| crystal | space group | case | theory | average volume per atom [Å3/atom] |
|---|---|---|---|---|
| Zn₂AsBr | P4̄m2, no. 115 | - | r2SCAN meta-GGA | 24.7 |
| RhZr₂Mg | P4mm, no. 99 | pressurized to 1.5 GPa | r2SCAN meta-GGA | 19.4 |
| WTi₃CN₃ | P4/mmm, no. 123 | - | r²SCAN+SOC | 9.7 |
| SO₂Cl₂ (sulphuryl chloride) | Fdd2, no. 43 | pressurized to 4 GPa | rVV10 | 17.5 |
| AuAgS₂ | C2/m, no. 12 | - | HSE06+D3(BJ) | 19.7 |
| SeAsPO₆F₂ | P3, no. 143 | - | HSE06+D3 | 13.8 |
| Au₄Pt | I4/m, no. 87 | - | EAM (force field) | 17.4 |
| Ga₄Ca₃Sr₃As₈ | C2, no. 5 | - | PET-MAD-S 1.6 (machine-learned potential) | 25.7 |
| MoTiGe₂Si₂ | C2, no. 5 | - | MACE-MPA-0 (machine-learned potential) | 14.7 |
| LaFe2SbAs | Cmcm | - | DFT (PBEsol) | 18.7 |
| Pb₆S₂Te₃Se | Amm2, no. 38 | - | DFT (PBEsol) | 30.2 |
| Sn5C4Ge | I-4 | - | r2SCAN meta-GGA | 18.1 |